When La3Au3SbAs2H3 [R3, no. 146] is calculated with GGA-PBEsol, the shear modulus (VRH average) is 46.49 GPa, the Young's modulus (Voigt–Reuss–Hill average) is 118.1 GPa, the Γ-point frequency of the computational cell's topmost phonon branch is 1259 1/cm, the energy of mixing ΔE_mix (reference states: LaAuAsH and LaAuSbH, both in space group P3m1) is 3.578 meV per atom, the Poisson's ratio (Voigt–Reuss–Hill average) is 0.270 and the v_L (polycrystal) is 3.950 km/s.
We ran EAM (force field) on CoNi5 [P-62m] and found that its shear modulus (VRH average) is 72.40 GPa, its Young's modulus (Voigt–Reuss–Hill average) is 189.1 GPa, its single-crystal elastic constant C11 is 296.2 GPa, its single-crystal elastic constant C12 is 141.8 GPa, its single-crystal elastic constant C13 is 84.18 GPa and its single-crystal elastic constant C33 is 263.7 GPa.
We ran PET-OMAD-S (machine-learned potential) on MoRu3Al2 [P4/mmm, no. 123] and found that its shear modulus (VRH average) is 108.9 GPa, its Young's modulus (Voigt–Reuss–Hill average) is 282.3 GPa, its single-crystal elastic constant C11 is 326.8 GPa, its single-crystal elastic constant C12 is 171.2 GPa, its single-crystal elastic constant C13 is 184.1 GPa and its single-crystal elastic constant C33 is 342.0 GPa.
We ran SevenNet-l3i5 (machine-learned potential) on RuIr4 [R-3m] and found that its shear modulus (VRH average) is 122.6 GPa, its Young's modulus (Voigt–Reuss–Hill average) is 329.4 GPa, its single-crystal elastic constant C11 is 544.2 GPa, its single-crystal elastic constant C12 is 268.6 GPa, its single-crystal elastic constant C13 is 239.1 GPa and its single-crystal elastic constant C33 is 580.7 GPa.
When Nb7MoC4 [P3m1, no. 156] is calculated with PET-MAD-S 1.6 (machine-learned potential), the shear modulus (VRH average) is 68.92 GPa, the Young's modulus (Voigt–Reuss–Hill average) is 186.3 GPa, the Γ-point frequency of the computational cell's topmost phonon branch is 618.1 1/cm, the energy of mixing ΔE_mix (reference states: Mo2C and Nb2C, both in space group P-3m1) is -4.903 meV per atom, the Poisson's ratio (Voigt–Reuss–Hill average) is 0.352 and the v_L (polycrystal) is 6.183 km/s.
When SrCoO6Cl [P312, no. 149] is calculated with PET-OMat-S (machine-learned potential), the shear modulus (VRH average) is 50.74 GPa, the Young's modulus (Voigt–Reuss–Hill average) is 132.2 GPa, the single-crystal elastic constant C11 is 237.8 GPa, the single-crystal elastic constant C12 is 96.98 GPa, the single-crystal elastic constant C13 is 53.88 GPa and the single-crystal elastic constant C33 is 154.8 GPa.
We ran PET-OMat-S (machine-learned potential) on YAu4In [Cmmm, no. 65] and found that its shear modulus (VRH average) is 25.42 GPa, its Young's modulus (Voigt–Reuss–Hill average) is 70.18 GPa, its Poisson's ratio (Voigt–Reuss–Hill average) is 0.381, its v_L (polycrystal) is 3.114 km/s, its transverse sound velocity v_t of the polycrystalline aggregate is 1.368 km/s and its Debye temperature from elastic constants is 168.8 K.
We ran GGA-PBEsol on TlHSiF6 [P1, no. 1] and found that its shear modulus (VRH average) is 3.80 GPa, its Young's modulus (Voigt–Reuss–Hill average) is 10.27 GPa, its Poisson's ratio (Voigt–Reuss–Hill average) is 0.351, its v_L (polycrystal) is 2.056 km/s and its transverse sound velocity v_t of the polycrystalline aggregate is 0.986 km/s.
When In5Ga2P3As4 [R3m] is calculated with GGA-PBEsol, the shear modulus (VRH average) is 30.87 GPa, the Young's modulus (Voigt–Reuss–Hill average) is 79.48 GPa, the single-crystal elastic constant C11 is 106.3 GPa, the single-crystal elastic constant C12 is 41.06 GPa, the single-crystal elastic constant C13 is 35.64 GPa and the single-crystal elastic constant C33 is 123.2 GPa.
When Hg3STe2 [Cc, no. 9] is calculated with GGA-PBEsol, the shear modulus (VRH average) is 14.29 GPa, the Young's modulus (Voigt–Reuss–Hill average) is 38.89 GPa, the Γ-point frequency of the computational cell's topmost phonon branch is 246.3 1/cm, the Poisson's ratio (Voigt–Reuss–Hill average) is 0.361, the v_L (polycrystal) is 2.885 km/s and the transverse sound velocity v_t of the polycrystalline aggregate is 1.345 km/s.
We ran MACE-MPA-0 (machine-learned potential) on Ru2GaAl [P4/mmm] and found that its shear modulus (VRH average) is 105.7 GPa, its Young's modulus (Voigt–Reuss–Hill average) is 268.0 GPa, its single-crystal elastic constant C11 is 335.2 GPa, its single-crystal elastic constant C12 is 122.8 GPa, its single-crystal elastic constant C13 is 119.2 GPa and its single-crystal elastic constant C33 is 338.3 GPa.
When ZrIrNiSi2 [I-4m2] is calculated with SevenNet-0 (machine-learned potential), the shear modulus (VRH average) is 42.01 GPa, the Young's modulus (Voigt–Reuss–Hill average) is 117.3 GPa, the single-crystal elastic constant C11 is 225.2 GPa, the single-crystal elastic constant C12 is 151.6 GPa, the single-crystal elastic constant C13 is 169.4 GPa and the single-crystal elastic constant C33 is 278.8 GPa.